Relaxed structures from a DFT study of an ordered monolayer of the alkyne C20H38 (R-C≡CH → RCC* + ½ H2, R = octadecyl) on bare Al(111)

They can include metastable forms, forms that only their symmetry keeps from distorting, and reference structures, such as a clean host or a free molecule. Many lattices were held, and may come from another functional. Learned potentials proposed many of the starting structures, and made any amorphous part.

A slab (12 Al, 20 C and 37 H atoms), relaxed in rev-vdW-DF2 with the first 6 atoms held:
69
Lattice="-4.2304 -2.4424 0 0 -4.8848 0 0 0 54" pbc="T T F"
Al -2.82 -3.257 1
Al 0 -3.257 1
Al -1.41 -0.814 1
Al -1.41 -4.071 3.303
Al -2.82 -1.628 3.303
Al 0 -1.628 3.303
Al -2.873 -4.908 5.688
Al -1.454 -2.489 5.663
Al 0 -0.007 5.863
Al -1.478 -0.942 7.931
Al -2.878 -3.397 8.202
Al -0.094 -3.354 8.315
C -3.635 -6.842 9.879
C -3.136 -2.59 10.828
H -1.677 -3.866 11.651
H -3.812 -5.082 11.961
C -2.579 -3.302 11.967
C -3.579 -4.252 12.65
H -2.224 -2.553 12.703
H -0.295 -1.265 12.822
H -2.076 -5.298 13.804
H -4.205 -6.611 14.027
C -3.043 -4.786 13.976
H -2.816 -3.936 14.648
C -4.005 -5.74 14.679
H -0.752 -2.794 14.813
H -2.518 -1.832 15.913
C -3.5 -6.22 16.038
H -0.414 -0.727 16.098
H -3.31 -5.344 16.688
C -0.232 -4.73 16.742
H -1.217 -4.234 16.855
H -2.988 -3.248 18.003
C -3.972 -2.75 18.113
H -0.889 -2.14 18.185
H -3.788 -6.75 18.753
C -0.71 -1.251 18.821
H -1.695 -5.638 18.922
H -3.473 -4.642 20.099
C -0.227 -1.7 20.199
H -1.377 -3.531 20.277
H -0.047 -0.81 20.833
C -1.199 -2.639 20.909
H -2.183 -2.14 21.005
H -3.968 -6.029 22.195
C -0.719 -3.081 22.291
H -1.876 -4.908 22.388
H -0.536 -2.187 22.918
C -1.696 -4.009 23.009
H -2.679 -3.505 23.1
H -0.234 -4.939 24.306
C -1.217 -4.435 24.396
H -2.37 -1.378 24.517
H -1.034 -3.534 25.014
C -2.189 -5.357 25.128
H -3.172 -4.854 25.219
H -0.718 -1.39 26.422
C -1.699 -5.768 26.516
H -2.855 -2.707 26.666
H -1.51 -4.861 27.121
C -2.665 -1.796 27.267
H -3.646 -6.175 27.362
H -1.189 -2.711 28.549
C -2.162 -2.196 28.654
H -3.346 -4.016 28.856
H -1.958 -1.284 29.243
C -3.134 -3.091 29.418
H -4.096 -2.579 29.584
H -2.734 -3.38 30.402

A slab (12 Al, 20 C and 37 H atoms), relaxed in rev-vdW-DF2 with the first 6 atoms held:
69
Lattice="-4.2304 -2.4424 0 0 -4.8848 0 0 0 54" pbc="T T F"
Al -2.82 -3.257 1
Al 0 -3.257 1
Al -1.41 -0.814 1
Al -1.41 -4.071 3.303
Al -2.82 -1.628 3.303
Al 0 -1.628 3.303
Al -2.797 -4.838 5.657
Al -1.424 -2.398 5.674
Al -0.001 -0.011 5.89
Al -4.158 -5.538 7.923
Al -2.73 -3.114 8.222
Al -1.375 -5.545 8.384
C -0.11 -0.677 9.944
C -3.403 -3.187 10.763
H -1.391 -2.902 11.294
C -2.325 -3.304 11.737
H -2.13 -4.38 11.918
H -2.682 -6.388 12.89
C -2.607 -2.591 13.073
H -0.516 -0.419 13.142
H -1.731 -2.743 13.728
C -3.869 -3.075 13.78
H -3.831 -4.178 13.885
H -4.032 -6.22 15.057
H -1.984 -5.01 15.212
C -4.058 -2.438 15.157
H -3.198 -2.7 15.803
C -1.124 -5.289 15.85
H -1.16 -1.508 15.938
C -1.295 -4.666 17.235
H -1.243 -3.563 17.151
H -3.455 -4.76 17.286
C -2.599 -5.056 17.924
H -0.441 -4.958 17.877
H -2.654 -6.159 18.007
H -2.709 -3.332 19.227
C -2.761 -4.435 19.311
H -0.691 -2.089 19.374
H -1.903 -4.728 19.946
C -4.062 -4.826 20.007
H -4.114 -5.929 20.09
H -4.167 -3.102 21.313
C -4.219 -4.206 21.395
H -2.148 -1.86 21.463
H -3.359 -4.5 22.028
C -1.287 -2.155 22.095
H -1.34 -3.258 22.177
H -1.383 -5.317 23.4
C -1.439 -1.535 23.483
H -3.599 -6.506 23.556
H -0.579 -1.832 24.114
C -2.738 -1.921 24.185
H -2.796 -3.024 24.265
H -2.827 -5.086 25.495
C -2.883 -6.189 25.575
H -0.812 -3.829 25.656
H -2.021 -1.603 26.201
C -4.18 -6.578 26.28
H -0.009 -0.354 26.35
H -0.029 -2.429 27.611
H -2.251 -3.596 27.747
C -0.094 -3.533 27.677
H -3.469 -6.29 28.304
H -1.464 -5.021 28.425
C -1.397 -3.919 28.372
H -1.483 -2.227 29.749
C -1.531 -3.33 29.774
H -2.486 -3.613 30.245
H -0.716 -3.68 30.43

A slab (12 Al, 20 C and 37 H atoms), relaxed in rev-vdW-DF2 with the first 6 atoms held:
69
Lattice="-4.2304 -2.4424 0 0 -4.8848 0 0 0 54" pbc="T T F"
Al -2.82 -3.257 1
Al 0 -3.257 1
Al -1.41 -0.814 1
Al -1.41 -4.071 3.303
Al -2.82 -1.628 3.303
Al 0 -1.628 3.303
Al -2.806 -4.845 5.674
Al -1.427 -2.398 5.656
Al 0 -0.009 5.891
Al -0.055 -3.101 7.927
Al -1.494 -5.552 8.225
Al -2.839 -3.106 8.333
C -4.104 -3.078 9.888
C -0.715 -0.595 10.805
H -2.593 -4.952 11.589
C -1.638 -5.407 11.926
H -2.491 -2.512 11.902
C -1.916 -1.878 12.598
H -1.22 -4.708 12.678
H -0.954 -2.392 12.775
H -3.6 -6.031 13.748
C -2.661 -1.708 13.921
H -3.623 -3.645 13.955
H -2.057 -5.963 14.602
C -2.985 -3.028 14.615
H -2.05 -3.605 14.755
H -0.366 -4.701 15.842
C -3.668 -2.85 15.971
H -0.434 -2.327 16.009
H -3.019 -2.245 16.632
C -4.004 -4.168 16.663
H -3.077 -4.765 16.779
H -1.358 -0.948 17.914
C -0.433 -1.545 18.029
H -1.436 -3.461 18.079
H -3.999 -3.387 18.68
C -0.767 -2.862 18.725
H -4.072 -5.903 18.835
H -2.34 -2.077 19.988
C -1.414 -2.676 20.096
H -2.416 -4.593 20.152
H -0.744 -2.076 20.742
C -1.745 -3.992 20.796
H -0.819 -4.59 20.905
H -3.316 -3.205 22.061
H -3.397 -5.718 22.229
C -2.391 -3.805 22.168
H -1.719 -3.205 22.812
C -2.723 -5.119 22.87
H -1.799 -5.72 22.977
H -0.057 -1.883 24.137
C -3.364 -4.928 24.244
H -0.144 -4.397 24.314
H -2.688 -4.328 24.884
C -3.697 -6.238 24.951
H -2.774 -1.956 25.06
H -1.029 -2.994 26.213
C -0.103 -3.592 26.325
H -1.112 -5.505 26.435
H -3.658 -5.423 26.953
C -0.43 -4.892 27.055
H -3.735 -3.049 27.166
H -1.987 -4.082 28.312
C -1.056 -4.667 28.431
H -2.041 -1.72 28.607
H -0.38 -4.036 29.037
C -1.356 -1.076 29.182
H -0.434 -1.653 29.36
H -1.822 -5.763 30.16

A slab (12 Al atoms), relaxed in rev-vdW-DF2 with the first 6 atoms held:
12
Lattice="-4.2304 -2.4424 0 0 -4.8848 0 0 0 54" pbc="T T F"
Al -2.82 -3.257 1
Al 0 -3.257 1
Al -1.41 -0.814 1
Al -1.41 -4.071 3.303
Al -2.82 -1.628 3.303
Al 0 -1.628 3.303
Al -2.824 -4.889 5.776
Al -1.414 -2.446 5.775
Al -0.004 -0.005 5.778
Al -2.826 -3.262 8.161
Al -0.004 -3.262 8.159
Al -1.415 -0.82 8.151

A slab (28 Al, 40 C and 74 H atoms), relaxed in rev-vdW-DF2 with the first 14 atoms held:
142
Lattice="-9.8709 -2.4424 0 0 -4.8848 0 0 0 54" pbc="T T F"
Al -7.051 -5.699 1
Al -4.23 -5.699 1
Al -8.461 -3.257 1
Al -5.641 -3.257 1
Al -2.82 -3.257 1
Al 0 -3.257 1
Al -1.41 -0.814 1
Al -8.461 -6.513 3.303
Al -7.051 -4.071 3.303
Al -4.23 -4.071 3.303
Al -1.41 -4.071 3.303
Al -5.641 -1.628 3.303
Al -2.82 -1.628 3.303
Al 0 -1.628 3.303
Al -8.455 -4.909 5.631
Al -5.636 -4.868 5.615
Al -7.035 -2.467 5.645
Al -4.263 -2.465 5.601
Al -1.419 -2.494 5.605
Al -2.795 -4.922 5.686
Al -0.013 -0.03 5.697
Al -4.282 -5.708 7.94
Al -2.931 -3.254 7.944
Al -9.829 -5.718 8.041
Al -7.039 -5.719 7.98
Al -8.417 -3.314 7.97
Al -1.392 -0.943 8.037
Al -5.663 -3.322 8.55
C -1.384 -4.48 9.512
C -5.677 -2.667 10.387
C -1.493 -3.722 10.498
H -2.248 -1.902 11.186
H -9.619 -4.142 11.299
C -5.768 -2.019 11.431
C -1.634 -2.749 11.561
C -0.295 -2.217 12.109
H -4.628 -4.439 12.227
H -9.536 -5.511 12.425
H -2.218 -3.203 12.386
H -6.819 -5.511 12.597
C -5.905 -6.138 12.66
H -1.143 -0.413 12.932
H -3.777 -5.812 12.971
C -4.712 -5.223 13
H -8.511 -2.667 13.174
C -0.534 -1.269 13.282
H -6.072 -1.951 13.505
C -9.125 -3.19 13.933
H -1.145 -1.783 14.05
H -3.716 -2.807 14.087
H -8.514 -4.048 14.28
C -4.889 -4.6 14.386
H -5.854 -4.056 14.421
H -2.791 -4.178 14.719
H -0.135 -3.836 14.76
C -3.764 -3.653 14.798
C -9.413 -7.146 15.113
H -7.517 -6.103 15.104
H -4.973 -5.408 15.139
C -8.159 -6.64 15.826
H -0.187 -0.347 15.842
H -2.765 -1.305 15.943
C -3.927 -3.111 16.219
H -7.563 -2.621 16.179
H -4.903 -2.591 16.304
H -9.051 -4.849 16.65
H -1.832 -2.679 16.551
C -2.808 -2.161 16.645
H -3.976 -3.96 16.929
C -8.461 -5.717 17.006
H -6.555 -4.695 16.983
H -9.109 -6.245 17.733
C -7.203 -5.216 17.714
H -1.797 -4.721 17.811
H -6.615 -6.084 18.074
C -2.967 -1.64 18.073
H -3.941 -1.118 18.166
H -0.871 -1.218 18.41
H -8.079 -3.41 18.524
C -1.844 -0.697 18.506
H -3.016 -2.498 18.772
C -7.495 -4.28 18.887
H -5.583 -3.265 18.859
H -8.145 -4.797 19.619
C -6.233 -3.782 19.592
H -0.833 -3.265 19.69
C -2.004 -5.07 19.938
H -5.649 -4.651 19.954
H -2.977 -4.547 20.034
H -9.778 -7.094 20.278
C -0.881 -4.131 20.379
H -7.104 -1.972 20.399
H -2.054 -1.047 20.632
H -4.608 -1.832 20.741
C -6.523 -2.843 20.763
H -7.176 -3.358 21.494
C -5.262 -2.347 21.472
H -9.742 -4.264 21.578
C -1.04 -3.63 21.814
H -4.681 -3.218 21.837
H -2.014 -3.109 21.914
H -8.814 -5.653 22.158
H -6.13 -5.419 22.275
C -9.789 -5.135 22.262
H -1.089 -4.497 22.502
H -3.634 -5.292 22.636
C -5.555 -1.408 22.642
C -4.297 -5.804 23.361
H -6.216 -1.921 23.368
H -8.777 -2.835 23.475
C -0.077 -2.2 23.7
H -3.724 -1.793 23.73
H -1.051 -1.68 23.803
H -7.852 -4.23 24.046
H -5.156 -3.983 24.157
C -8.825 -3.71 24.153
H -0.126 -3.072 24.381
C -4.595 -4.863 24.53
H -2.667 -3.88 24.553
H -5.271 -5.372 25.244
C -3.342 -4.391 25.267
H -7.799 -6.309 25.383
H -2.782 -5.271 25.638
C -8.981 -3.226 25.595
H -0.078 -0.255 25.702
H -6.88 -2.832 25.928
H -4.195 -2.572 26.066
C -7.848 -2.307 26.051
H -9.037 -4.101 26.271
C -3.64 -3.454 26.439
H -1.69 -2.475 26.488
H -4.32 -3.963 27.148
C -2.379 -2.997 27.173
H -6.772 -4.92 27.307
C -7.986 -6.722 27.499
H -8.948 -6.188 27.617
H -1.835 -3.859 27.595
C -6.835 -5.82 27.942
H -5.869 -1.462 27.865
H -2.614 -2.31 28.001
H -8.045 -2.72 28.163
H -6.954 -5.486 28.985

A slab (28 Al, 40 C and 74 H atoms), relaxed in rev-vdW-DF2 with the first 14 atoms held:
142
Lattice="-9.8709 -2.4424 0 0 -4.8848 0 0 0 54" pbc="T T F"
Al -7.051 -5.699 1
Al -4.23 -5.699 1
Al -8.461 -3.257 1
Al -5.641 -3.257 1
Al -2.82 -3.257 1
Al 0 -3.257 1
Al -1.41 -0.814 1
Al -8.461 -6.513 3.303
Al -7.051 -4.071 3.303
Al -4.23 -4.071 3.303
Al -1.41 -4.071 3.303
Al -5.641 -1.628 3.303
Al -2.82 -1.628 3.303
Al 0 -1.628 3.303
Al -5.667 -4.886 5.613
Al -2.852 -4.891 5.592
Al -7.08 -2.44 5.615
Al -8.52 -4.868 5.671
Al -1.438 -2.453 5.687
Al -4.208 -2.44 5.716
Al -0.028 -0.023 5.694
Al -5.708 -3.285 7.924
Al -7.081 -5.704 8.008
Al -4.274 -5.67 8.028
Al -0.028 -3.245 7.982
Al -1.439 -0.7 8.03
Al -8.451 -3.206 8.11
Al -2.869 -3.256 8.228
C -0.069 -1.43 9.503
C -3.441 -2.129 9.792
C -3.936 -1.264 10.541
C -0.074 -1.893 10.671
H -4.852 -4.281 10.769
H -6.53 -6.19 11.206
C -4.621 -5.175 11.381
H -1.205 -4.243 11.716
C -5.911 -5.739 12.005
C -0.019 -2.444 12.01
H -8.939 -5.448 12.123
H -3.941 -4.823 12.179
H -2.146 -2.838 12.237
H -6.493 -4.897 12.421
C -1.193 -3.373 12.399
H -9.838 -4.051 12.74
H -5.026 -2.706 12.677
H -7.506 -2.942 12.991
C -5.625 -1.877 13.1
H -2.267 -0.736 13.661
C -6.885 -2.432 13.756
C -1.068 -3.826 13.856
H -4.99 -1.409 13.877
H -0.102 -4.349 13.999
H -7.501 -6.478 14.134
H -3.171 -4.2 14.208
C -2.207 -4.734 14.324
H -5.97 -4.234 14.539
H -1.026 -2.933 14.513
H -8.469 -4.452 14.847
C -6.584 -3.389 14.908
C -7.836 -3.93 15.592
H -3.249 -2.112 15.565
H -5.956 -2.868 15.656
C -2.064 -5.197 15.776
H -1.096 -0.838 15.901
H -8.444 -3.082 15.963
H -4.168 -5.589 16.114
C -3.2 -1.23 16.235
H -6.933 -5.732 16.381
H -2.017 -4.311 16.44
H -9.431 -5.916 16.705
C -7.533 -4.877 16.751
C -8.788 -5.399 17.445
H -6.893 -4.357 17.49
H -4.237 -3.508 17.452
C -3.062 -1.704 17.683
H -9.384 -4.541 17.815
H -2.091 -2.224 17.808
H -5.164 -2.109 18.011
C -4.193 -2.632 18.129
H -7.898 -2.321 18.239
H -3.022 -0.824 18.354
C -8.49 -6.345 18.608
H -0.523 -4.931 18.567
C -9.749 -6.858 19.305
H -7.846 -5.828 19.345
H -5.224 -4.922 19.335
C -4.054 -3.116 19.573
H -3.082 -3.634 19.694
H -0.469 -3.553 19.672
H -6.155 -3.528 19.899
C -5.183 -4.048 20.015
H -8.867 -3.781 20.104
H -4.015 -2.24 20.251
H -1.494 -1.491 20.44
C -9.455 -2.916 20.47
H -6.206 -6.347 21.216
H -8.806 -2.399 21.205
C -0.843 -0.977 21.174
H -1.428 -4.996 21.542
C -5.041 -4.537 21.457
H -4.067 -5.053 21.575
H -7.141 -4.958 21.786
C -6.166 -5.475 21.898
H -9.842 -5.233 21.971
H -5.005 -3.664 22.138
H -2.467 -2.925 22.328
C -0.549 -1.92 22.34
H -9.761 -3.85 23.069
H -7.189 -2.888 23.105
C -1.807 -2.413 23.055
C -6.018 -5.966 23.338
H -5.045 -1.6 23.449
H -2.382 -1.542 23.424
H -8.116 -6.379 23.677
C -7.143 -2.014 23.786
H -0.944 -4.232 23.851
H -5.975 -5.094 24.019
H -3.437 -4.34 24.237
C -1.509 -3.354 24.223
H -0.838 -2.844 24.94
H -8.172 -4.304 25.016
C -2.763 -3.832 24.955
C -6.99 -2.502 25.226
H -6.022 -3.03 25.334
H -3.324 -2.955 25.33
H -9.091 -2.897 25.563
C -8.122 -3.421 25.684
H -1.911 -0.77 25.745
H -6.934 -6.512 25.904
C -2.466 -4.775 26.122
H -4.417 -5.752 26.162
H -1.787 -4.269 26.834
H -9.196 -5.692 26.946
C -3.729 -5.234 26.851
C -7.979 -3.89 27.132
H -7.017 -4.423 27.248
H -4.273 -4.375 27.277
H -0.224 -1.824 27.516
C -9.128 -4.793 27.582
H -3.497 -1.042 27.675
H -7.919 -3.007 27.795
H -8.999 -5.129 28.623

A slab (28 Al, 40 C and 74 H atoms), relaxed in rev-vdW-DF2 with the first 14 atoms held:
142
Lattice="-9.8709 -2.4424 0 0 -4.8848 0 0 0 54" pbc="T T F"
Al -7.051 -5.699 1
Al -4.23 -5.699 1
Al -8.461 -3.257 1
Al -5.641 -3.257 1
Al -2.82 -3.257 1
Al 0 -3.257 1
Al -1.41 -0.814 1
Al -8.461 -6.513 3.303
Al -7.051 -4.071 3.303
Al -4.23 -4.071 3.303
Al -1.41 -4.071 3.303
Al -5.641 -1.628 3.303
Al -2.82 -1.628 3.303
Al 0 -1.628 3.303
Al -5.641 -4.917 5.601
Al -2.839 -4.9 5.593
Al -9.857 -2.453 5.636
Al -7.064 -2.467 5.602
Al -1.412 -2.491 5.615
Al -8.52 -4.871 5.794
Al -4.173 -2.461 5.757
Al -1.445 -0.747 7.848
Al -5.701 -3.376 7.919
Al -7.031 -5.82 7.963
Al -4.245 -5.726 8.078
Al -8.465 -3.289 8.231
Al -0.015 -3.282 8.159
Al -2.837 -3.288 8.268
C -9.19 -4.3 9.815
C -3.462 -2.198 9.831
C -3.993 -1.363 10.587
H -4.953 -4.406 10.827
C -9.52 -4.661 10.958
H -6.604 -6.328 11.27
C -4.699 -5.297 11.436
H -1.03 -4.46 11.905
C -5.977 -5.88 12.066
H -4.019 -4.932 12.229
C -9.792 -5.073 12.323
H -2.057 -3.059 12.258
H -6.56 -5.043 12.489
C -1.124 -3.57 12.556
H -8.886 -5.566 12.728
H -5.104 -2.862 12.72
H -0.068 -1.718 12.938
H -7.587 -3.048 13.087
C -5.68 -2.023 13.155
C -6.936 -2.557 13.84
H -2.338 -0.898 13.776
H -5.021 -1.564 13.917
C -1.157 -3.98 14.032
H -7.521 -6.588 14.237
H -0.201 -4.482 14.283
H -3.276 -4.368 14.288
C -2.312 -4.894 14.439
H -6.057 -4.385 14.608
H -1.186 -3.066 14.66
H -8.555 -4.532 14.957
C -6.639 -3.523 14.987
C -7.897 -4.029 15.692
H -5.985 -3.019 15.723
H -3.377 -2.272 15.68
C -2.205 -5.349 15.897
H -1.235 -0.98 16.045
H -8.475 -3.163 16.071
H -4.309 -5.754 16.223
C -3.337 -1.388 16.347
H -7.019 -5.847 16.473
H -2.175 -4.458 16.556
H -9.516 -6.008 16.791
C -7.607 -4.986 16.847
C -8.872 -5.498 17.535
H -6.963 -4.48 17.592
H -4.358 -3.668 17.574
C -3.195 -1.856 17.797
H -9.463 -4.636 17.903
H -2.221 -2.369 17.921
H -5.293 -2.275 18.135
C -4.318 -2.79 18.249
H -7.996 -2.426 18.33
H -3.16 -0.973 18.465
H -0.623 -5.031 18.647
C -8.587 -6.449 18.697
C -9.851 -6.959 19.388
H -7.944 -5.937 19.44
H -5.331 -5.082 19.455
C -4.169 -3.272 19.693
H -3.194 -3.786 19.808
H -0.571 -3.653 19.753
H -6.266 -3.694 20.028
C -5.291 -4.211 20.138
H -8.973 -3.884 20.19
H -4.132 -2.396 20.37
H -1.602 -1.597 20.518
C -9.563 -3.019 20.555
H -8.917 -2.503 21.293
H -6.305 -1.628 21.334
C -0.953 -1.083 21.254
H -1.539 -5.102 21.622
C -5.141 -4.704 21.577
H -4.167 -5.221 21.688
H -7.239 -5.125 21.909
C -6.264 -5.642 22.018
H -0.08 -2.896 22.051
H -5.101 -3.833 22.261
H -2.577 -3.035 22.407
C -0.66 -2.027 22.42
C -1.918 -2.522 23.134
H -0.003 -1.514 23.149
H -7.283 -3.058 23.221
C -6.113 -6.136 23.457
H -2.494 -1.65 23.504
H -5.139 -1.77 23.566
H -8.21 -6.549 23.793
H -1.052 -4.339 23.931
C -7.238 -2.186 23.903
H -6.069 -5.265 24.14
H -3.541 -4.458 24.32
C -1.618 -3.462 24.302
C -2.872 -3.941 25.035
H -0.948 -2.95 25.019
H -8.268 -4.476 25.13
C -7.085 -2.674 25.343
H -3.439 -3.062 25.401
H -6.118 -3.203 25.451
H -9.186 -3.067 25.679
C -8.218 -3.593 25.798
H -2.016 -0.87 25.844
H -7.029 -1.801 26.021
C -2.573 -4.872 26.211
H -4.519 -5.861 26.264
C -3.835 -5.327 26.945
H -1.896 -4.358 26.919
H -9.302 -5.86 27.064
C -8.075 -4.065 27.247
H -7.116 -4.605 27.359
H -4.384 -4.464 27.356
H -0.321 -1.984 27.627
C -9.229 -4.96 27.697
H -3.599 -1.119 27.782
H -8.007 -3.182 27.91
H -9.106 -5.292 28.74

A slab (16 Al, 20 C and 37 H atoms), relaxed in rev-vdW-DF2 with the first 8 atoms held:
73
Lattice="2.8203 4.8848 0 -2.8203 4.8848 0 0 0 54" pbc="T T F"
Al 0 1.628 1
Al -1.41 4.071 1
Al 1.41 4.071 1
Al 0 6.513 1
Al 0 3.257 3.303
Al -1.41 5.699 3.303
Al 1.41 5.699 3.303
Al 0 8.141 3.303
Al 1.412 7.321 5.635
Al 1.397 2.427 5.693
Al -0.018 4.875 5.704
Al -2.797 4.887 5.77
Al 1.343 4.044 8.01
Al -0.002 6.53 8.055
Al -0.093 1.622 8.163
Al -1.483 4.009 8.2
C -1.482 5.587 9.595
C -0.816 6.104 10.529
H -0.394 8.775 11.136
H 1.035 6.709 11.279
C -0.029 6.684 11.599
C -0.456 8.108 12.016
H 1.304 3.21 12.331
H -0.069 6.016 12.484
H 0.11 0.977 12.811
H -1.338 3.768 12.791
C 0.43 8.632 13.144
C 0.036 0.252 13.644
H 1.791 5.128 13.949
H 0.408 7.921 13.993
H 0.582 2.848 14.527
H -0.862 5.608 14.529
C -1.931 5.608 14.823
C 0.512 2.108 15.348
H -2.01 4.871 15.646
H -0.553 2.105 15.658
H 1.08 4.692 16.228
H -0.377 7.45 16.211
C 1.379 2.567 16.521
C 1.01 3.953 17.05
H -1.514 6.712 17.343
H -0.053 3.954 17.365
H 1.583 6.534 17.933
H 0.127 9.293 17.903
C 1.884 4.408 18.219
C 1.516 5.792 18.753
H 1.816 3.666 19.039
H 0.453 5.791 19.071
H 0.634 1.364 19.603
H -0.732 3.488 19.635
C -0.429 1.362 19.921
C -0.798 2.746 20.456
H 2.326 5.505 20.741
H 0.96 7.629 20.773
H 1.14 3.207 21.306
H -0.231 5.328 21.343
C 0.077 3.202 21.624
C -0.296 4.584 22.162
H 0.013 2.459 22.442
H -1.359 4.578 22.477
H 1.639 5.046 23.014
H 0.261 7.163 23.058
C 0.577 5.038 23.332
C 0.201 6.416 23.874
H 0.513 4.292 24.148
H -0.859 6.407 24.197
H -0.683 1.994 24.72
H -2.057 4.132 24.783
C 1.078 6.872 25.042
C 0.691 8.252 25.574
H 1.014 6.126 25.856
H -0.349 8.256 25.94
H -1.479 3.682 26.406

A slab (16 Al, 20 C and 37 H atoms), relaxed in rev-vdW-DF2 with the first 8 atoms held:
73
Lattice="-5.6405 0 0 0 -4.8848 0 0 0 54" pbc="T T F"
Al -2.82 -3.257 1
Al 0 -3.257 1
Al -4.23 -0.814 1
Al -1.41 -0.814 1
Al -4.23 -4.071 3.303
Al -1.41 -4.071 3.303
Al -2.82 -1.628 3.303
Al 0 -1.628 3.303
Al -1.401 -2.453 5.646
Al -5.599 -0.019 5.647
Al -4.181 -2.451 5.651
Al -2.837 -4.88 5.806
Al -0.013 -3.236 7.913
Al -1.322 -0.824 7.974
Al -2.804 -3.235 8.151
Al -4.167 -0.837 8.229
C -3.711 -4.582 9.819
C -3.446 -3.693 10.653
H -1.416 -1.741 11.048
H -3.876 -1.791 11.414
C -3.27 -2.681 11.68
C -1.823 -2.23 11.953
H -1.185 -3.111 12.152
H -3.705 -3.076 12.62
H -5.555 -0.276 12.696
H -2.423 -0.387 12.899
C -1.794 -1.266 13.138
C -0.399 -0.797 13.547
H -5.404 -1.677 13.768
H -2.275 -1.753 14.01
H -4.152 -3.821 14.439
H -1.043 -3.869 14.544
C -0.432 -4.765 14.771
C -4.693 -4.329 15.262
H -4.087 -0.338 15.508
H -0.962 -0.4 15.594
H -2.853 -2.416 16.1
H -5.372 -2.515 16.23
C -4.746 -3.397 16.472
C -3.367 -2.929 16.938
H -2.739 -3.81 17.178
H -5.263 -3.911 17.307
H -1.542 -0.987 17.759
H -4.057 -1.121 17.91
C -3.418 -1.995 18.146
C -2.041 -1.511 18.599
H -1.4 -2.386 18.828
H -3.92 -2.513 18.987
H -0.216 -4.46 19.432
H -2.734 -4.597 19.586
C -2.092 -0.586 19.814
C -0.715 -0.103 20.269
H -0.074 -0.978 20.496
H -2.589 -1.113 20.652
H -4.531 -3.051 21.121
H -1.405 -3.189 21.259
C -0.768 -4.066 21.487
C -5.032 -3.589 21.951
H -4.392 -4.467 22.168
H -1.272 -4.594 22.32
H -3.222 -1.646 22.809
H -0.092 -1.809 22.963
C -5.086 -2.682 23.179
C -3.71 -2.196 23.637
H -3.061 -3.069 23.842
H -5.579 -3.222 24.012
H -1.876 -0.257 24.52
H -4.408 -0.428 24.668
C -3.76 -1.301 24.876
C -2.378 -0.825 25.322
H -1.726 -1.678 25.574
H -4.249 -1.851 25.701
H -2.436 -0.171 26.207

A slab (16 Al, 20 C and 37 H atoms), relaxed in rev-vdW-DF2 with the first 8 atoms held:
73
Lattice="2.8203 4.8848 0 -2.8203 4.8848 0 0 0 54" pbc="T T F"
Al 0 1.628 1
Al -1.41 4.071 1
Al 1.41 4.071 1
Al 0 6.513 1
Al 0 3.257 3.303
Al -1.41 5.699 3.303
Al 1.41 5.699 3.303
Al 0 8.141 3.303
Al 1.423 7.303 5.64
Al -2.776 4.845 5.679
Al -1.368 7.3 5.657
Al -0.007 4.863 5.773
Al -0.081 1.659 7.955
Al 1.451 4.016 8.005
Al -0.02 6.488 8.211
Al -1.455 4.032 8.307
C -0.864 5.114 9.891
C -0.296 5.841 10.728
H -0.007 8.614 11.262
H 1.523 6.629 11.382
C 0.474 6.548 11.739
C -0.029 7.946 12.143
H -1.084 7.881 12.468
H 0.517 5.906 12.643
H 0.489 0.85 12.919
H -0.926 3.67 12.907
C -1.975 3.628 13.262
C -2.392 5.013 13.756
H 2.184 4.988 14.065
H 0.841 7.808 14.118
H 0.935 2.737 14.626
H -0.476 5.521 14.629
C -1.543 5.504 14.93
C 0.88 2 15.45
H -0.183 1.981 15.766
H -1.605 4.769 15.756
H 1.406 4.598 16.314
H -0.013 7.381 16.303
C -1.076 7.364 16.617
C 1.351 3.862 17.14
H -1.133 6.629 17.443
H 0.288 3.844 17.456
H -2.362 4.364 17.991
H 1.866 6.458 18.005
C 2.215 4.342 18.306
C 1.815 5.722 18.83
H 0.752 5.698 19.146
H -0.658 8.49 19.131
H -0.499 3.436 19.689
H -1.901 6.23 19.682
C -0.143 1.322 19.996
C -0.545 2.702 20.518
H -0.196 0.587 20.823
H 1.214 7.562 20.838
H 1.383 3.216 21.358
H -0.027 5.308 21.378
C 0.322 3.191 21.678
C -0.078 4.571 22.203
H 0.276 2.456 22.505
H -1.14 4.547 22.518
H 1.848 5.072 23.051
H 0.436 7.168 23.073
C 0.787 5.051 23.369
C 0.393 6.43 23.898
H 0.735 4.314 24.193
H -0.665 6.408 24.228
H -0.494 2.048 24.725
H -1.896 4.165 24.776
C 1.27 6.912 25.055
C -1.954 3.407 25.574
H 1.224 6.175 25.878
H -0.171 8.287 25.947
H -1.304 3.739 26.399
